DFT results

LaPdMnGe2 (I-4m2) / HISS / net magnetization: 0.87 Bohr magnetons per atom
Pd14ZnAs (Amm2), Cu_Pd (site 1 of 7), 1/28 substitution / PBEsol / energy of substitution: -0.18 eV
Nb3MoWAl (Cm) / PET-OMat-S (machine-learned potential) / compression modulus: 182 GPa
(100)-oriented UCuBi2 surface (P4/nmm), 6.8 Å thick / PBEsol (remark: not the ground state) / WF: 3.87 eV
TiCo2Se3 (P21/m) / r2SCAN+rVV10 / cell length a: 7.078 Å / lattice parameter b: 3.521 Å / cell parameter along the c axis: 9.681 Å
Sc2CrC2 (C2/m), Ti_Sc (4-fold site), 1/12 substitution / OFR2 / density of states within about 0.4 eV of the Fermi energy: 0.595 states/eV per atom
KLi2AcBi2 (P-3m1) / HSEsol / calculated smallest direct gap: 1.282 eV
TiSbTe (Immm) / PBEsol / θD from the mean sound velocity: 327.6 K
Ba3SiO5 (I4/mcm), Re_Si, 1/4 substitution / LDA (remark: doubtful: it includes the strain energy of another functional's geometry) / energy of substitution: 6.97 eV
Rb2InBiBrCl5 (P1) / PBEsol / effective mass of electrons: 0.43 m_e
BaScCuSe3 (P21/m) / PBEsol / harmonic mean of the directional hole effective masses: 0.569 m_e
(11-20)-oriented RbCdIrCl6 surface (P312), 9.8 Å thick / PBEsol / surface formation energy: 0.38 J m-2
(101)-oriented BaYCo4P4 surface (P4/mmm), 3.5 Å thick / HSE06 / density of states within about 0.2 eV of the Fermi energy: 0.161 states/eV per atom / degree of spin polarisation around EF: 95.12 % / max. atomic spin moment ms: 1.406 μ_B
(100)-oriented Ag4Cu surface (Cmcm), 5.9 Å thick / HSE06 / calculated bandgap energy: 0.00 eV
(110)-oriented IrPt4Ni5 surface (P4/mmm), 7.6 Å thick / PBEsol / surface formation energy: 2.56 J m-2
HfZr2B6 (P-31m), Va_Zr^0, 27-atom simulation cell, with respect to the elemental phases / r2SCAN / formation enthalpy: 5.68 eV